hydroxylated m-HfO$_{2}$(-111) surface (OH coverage: 2.3 nm⁻² terminal, 2.3 nm⁻² bridging), band of the O-H stretch of OH bonded to Hf (3 modes per cell), 1.3 nm² surface cell by DFT (PBEsol) (remark: not checked against measurements; rough, from few k-points) → infrared intensity per cell, sum of the two in-plane polarizations 31 km/mol
cubic Mo (space group Im-3m), substitutional Re on the Mo site at the 1/2⟨111⟩ screw dislocation, b = 1/2⟨111⟩, line direction ⟨111⟩, defect spacing of 8.1 Å along the line by RPBE on PBEsol geometries (remark: the same calculation in r2SCAN missed its lab check in other metals) → binding energy to the dislocation (positive = attractive) 0.11 eV
non-crystalline SiO$_{2}$ with 4.1 surface OH groups per square nanometer, inhibitor layer of trimethoxy(propyl)silane (bound by Si(nPr)(OMe)3 + H* → SiC5H13O2* + CH4O), surface cell area 1.45 nm² by r2SCAN+rVV10 (remark: this method missed its lab check on layers' densities and losses; one patch of a glass that a learned potential made; the slab has a lower form; this layer may not form) → full-layer coverage, until sites run out or further molecules gain over 0.6 eV less than the first 2.8 molecules per nm²
InGaZnO$_{4}$ (amorphous, quench rate = 3 K/ps), O atom (bonded to 1 In, 1 Ga and 1 Zn at 1.82 to 2.06 Å), quenched structure 2, no defects by LAK on r2SCAN geometries (remark: such values missed their lab check; a learned potential made the glass) → ¹⁷O C_Q 3.39 MHz
CCHCHCCHCHC adsorbed on Rh(211) by r2SCAN+rVV10//rev-vdW-DF2 (remark: the same calculation in rev-vdW-DF2 missed its lab check; the slab's lower magnetic state isn't used) → reaction energy of formation from gaseous CH$_{4}$ and gaseous H$_{2}$ 6.54 eV
F_i at the tetragonal MoSi$_{2}$(110)/Ta-terminated WC-type TaN(0001) coincidence-lattice interface, 1 solute per 0.71 nm², 4:9 surface unit cell match, twist angle 0.1°, TaN strain 2.8% and 2.5% by DFT (r2SCAN) (remark: not checked against measurements; an idealized interface, with no sites tried inside the TaN) → lowest segregation energy relative to an interstitial site in bulk MoSi$_{2}$ (negative = favored) -4.12 eV
cubic TaC (tantalum carbide) (space group Fm-3m), vacancy-mediated migration of Co, Ta-site substitutional–vacancy pair, vacancy also on the Ta site by optB86b-vdW on r2SCAN geometries (remark: not checked against measurements; activation energies built on it missed their lab check) → activation energy for migration in three dimensions 4.07 eV, highest transition-state energy among the impurity hops, referenced to the ground-state impurity–vacancy complex 1.18 eV
single antimony atom on the (100) face of copper by r2SCAN+rVV10 → nearest-neighbour distance to Cu at the saddle point for the most facile hop 2.42 Å, height h at the TS of the most favorable hop, above the top atom of the clean surface 1.93 Å, q$_{Bader}$ at the saddle point of the easiest hop 0.02 e, magnitude of the adatom's Hirshfeld magnetic moment (spin only) at the easiest hop's transition state 0.00 μ_B
surface reaction CH$_{3}$CH$_{2}$CH(a) → CH$_{3}$CH$_{2}$C(a) + H(a) on the Si termination of hexagonal MoSi$_{2}$(10-11) by r2SCAN+rVV10//rev-vdW-DF2 (remark: not checked against measurements) → reaction energy E$_{rxn}$, non-interacting separate adsorbates 0.15 eV
interstitial O$_{2}$ molecule in amorphous In-Ga-Zn oxide (In:Ga:Zn = 1:1:4), mean across sites adjacent to voids by HSE06 (relaxed in HSE06) (remark: a learned potential made the glass; not checked against measurements, and a related check on crystals missed) → trap depth E$_{c}$ − E$_{t}$ (0/2-) 0.61 eV, trap depth E$_{c}$ − E$_{t}$ (0/1-) 0.85 eV, trap depth E$_{c}$ − E$_{t}$ (1-/2-) 0.37 eV
reaction Ru(Me-amd)* + O* → Ru* + CH3NC(CH3)(O)NCH3* on Ru(0001), Me-amd: N,N'-dimethylacetamidinate by RPBE//rev-vdW-DF2 (remark: this method puts whole depositions too far uphill) → reaction energy E$_{rxn}$, non-interacting separate adsorbates 1.15 eV
hydrogen-passivated Si(100)-2×1 surface with a single H on every dimer atom, adsorbed product of the step Si-H* + SiH(NMe2)3 → Si-SiH(NMe2)2* + HNMe2, adsorbate coverage of 0.85 per nm² by r2SCAN on r2SCAN+rVV10 geometries (remark: the product may have lower forms) → vacuum level (VL) shift due to the adsorbate, referenced to the adsorbate-free surface -0.45 eV
tetragonal (P42/nmc) ZrO2 with Ca on 6.25% of the cation sites and W on 6.25% of the cation sites, stress-free, one quasi-random Zr28Ca2W2O64 cell by r2SCAN+rVV10 (remark: not checked against measurements) → mean electronic dielectric constant 5.06
electron-attachment-induced cleavage of vapor-phase AlBrI into neutral AlI and the atomic bromine anion by CCSD(T)//ωB97X-D3(BJ) (remark: not checked against measurements) → reaction threshold energy from thermochemistry at 0 K -0.90 eV
gas-phase protolysis ScCp3 + HCl → ScCp2Cl + CpH by PW6B95-D3(BJ)//ωB97X-D3(BJ) (remark: the same calculation in ωB97M-V missed its lab check on transition metals' reaction enthalpies) → ΔH$_{r}$(T = 298 K) -83.8 kJ/mol
bilayer of MoSSe (S-Mo-Se from the bottom) in AbA AcA stacking, atomic planes listed from the bottom, A/B/C for anions and a/b/c for cations by optB86b-vdW (remark: not checked against measurements) → potential step (top vacuum minus bottom vacuum) 1435.9 mV
surface decomposition of COH* to CO* + H* on the Si termination of CoSi$_{2}$(111) by harmonic transition-state theory on r2SCAN+rVV10//rev-vdW-DF2 (remark: the same calculation in rev-vdW-DF2 missed its lab check on barriers) → log10 of the rate constant of the forward reaction in s⁻¹ at 200 °C 8.1, log10 of the rate constant of the forward reaction in s⁻¹ at 300 °C 8.9, log10 of the rate constant of the forward reaction in s⁻¹ at 400 °C 9.5, log₁₀(k_−1/s⁻¹), reverse step, per site with θ = 1 for each reacting adsorbate, T = 300 °C -5.8
α-Al$_{2}$O$_{3}$, substitutional Ga on the Al site (Ga$_\text{Al}$), charge 0, atom: O with 3 Al at 1.85 to 1.97 Å and 1 Ga at 1.90 Å, 1.9 Å from the defect by PBEsol ΔSCF on r2SCAN geometries (remark: such values missed their lab check) → O 1s BE shift vs. pristine crystal 0.06 eV
gas-phase reaction W(tBu)Cl5 → WCl5 + tBu by ωB97M-V//PBE0-D3(BJ) (remark: unsure, as CCSD(T) disagrees; spin-orbit coupling is treated only roughly) → reaction enthalpy for bond cleavage at 298 K 43.5 kJ/mol, reaction Gibbs energy, Δ$_{r}$G, at T = 298 K and p = 1 bar -19 kJ/mol, reaction Gibbs energy, Δ$_{r}$G, at T = 500 K and p = 1 bar -60 kJ/mol, reaction Gibbs energy, Δ$_{r}$G, at T = 700 K and p = 1 bar -100 kJ/mol
cubic Ru-Al compound RuAl (space group Pm-3m), randomly distributed substitutional Al on Ru sites, 2.8 defects per 100 lattice sites, i.e. 6% of the Ru sublattice, static lattice, directionally averaged by PBEsol + Kubo-Greenwood (remark: not checked against measurements) → ρ$_{0}$ 25.3 μΩ-cm, concentration-normalised residual resistivity of the defects 8.9 μΩ cm per % of sites
TiN(111) capped by 1 ML O in the next-layer N positions, with one in three O bearing H, MoO2Cl2 adsorbed on a full inhibitor layer of trimethoxy(propyl)silane (bound by Si(nPr)(OMe)3 + H* → SiC5H13O2* + CH4O; 1.8 per nm²), surface cell area 1.62 nm² by transition-state theory on optB88-vdW//r2SCAN+rVV10 (remark: not checked against measurements; the adsorbed precursor is ionized, so this holds only at about one per cell; with estimated vibrations) → Arrhenius activation energy for molecular desorption (400 °C) 0.79 eV, decadic logarithm of the molecular desorption rate constant in s⁻¹ at 250 °C 8.7, decadic logarithm of the molecular desorption rate constant in s⁻¹ at 400 °C 10.5, decadic logarithm of the molecular desorption rate constant in s⁻¹ at 550 °C 11.5
wurtzite AlN, substitutional P on the N site (P$_\text{N}$), charge +1, spin 1/2, about C3v symmetry, nucleus: P with 4 Al at 2.22 to 2.42 Å, part of the defect and with the most spin by r2SCAN on HSE06 geometries → spin density integrated over the atom's Voronoi cell 0.485 electrons
gas-phase dissociative electron attachment e⁻ + InMe(OSiMe3) → InMe + OSiMe3⁻ by B2GP-PLYP-D3(BJ)//ωB97X-D3(BJ) (remark: not checked against measurements) → reaction threshold energy from thermochemistry at 0 K -0.21 eV
5-fold site on the ScF$_{3}$(100) surface, reaction Sc* + F* + HBr(g) → ScBr* + HF(g) at a top Sc atom (originally bonded to 5 F), 1.62 nm² supercell by HSE06-D3(BJ)//r2SCAN+rVV10 (remark: not checked against measurements) → ΔE$_{uptake}$ of the ligand -0.08 eV